Simulation summary

Mn5NiS8 (space group I-4m2), Zn substitutional on Mn (Zn_Mn) (4-fold site), 1 out of 10 by PBEsol -> a-axis length 6.727 angstrom, c-axis length 9.505 angstrom, mean distance between the dopant and its 4 nearest neighbours 2.251 angstrom, change in cell volume per atom 0.891 %
L12 Fe3Ge, Zn substitutional on Ge (Zn_Ge), doped with 25% zinc by r2SCAN -> a-axis length 3.647 angstrom, mean distance between the dopant and its 12 nearest neighbours 2.569 angstrom, change in cell volume per atom -1.527 %
GaAl2B3N6 (space group Pm) by HSE06 -> a-axis length 4.984 angstrom, unit cell dimension b 2.819 angstrom, c-axis length 6.886 angstrom
Tl2CdGeS4 (space group I-42m) by HSE06 -> a-axis length 7.888 angstrom, c-axis length 6.591 angstrom, mass density 5.847 g cm⁻³, average distance from each atom to its closest neighbor 2.539 angstrom, shortest interatomic distance d_min 2.231 angstrom
Cs4Cl3Br (space group Cmmm) by HSE06 -> a-axis length 10.07 angstrom, unit cell dimension b 14.24 angstrom, c-axis length 5.033 angstrom
Ba2Pd6SiAs (space group R-3m) by PBEsol -> a-axis length 6.655 angstrom, c-axis length 16.23 angstrom
SrBi2O4 (space group R-3m) by r²SCAN+D3(BJ) -> a-axis length 3.967 angstrom, c-axis length 29.52 angstrom
MgRhPdZn (space group F-43m) by r2SCAN -> a-axis length 6.101 angstrom, mass density 8.747 g cm⁻³, average distance from each atom to its closest neighbor 2.642 angstrom, shortest interatomic distance d_min 2.642 angstrom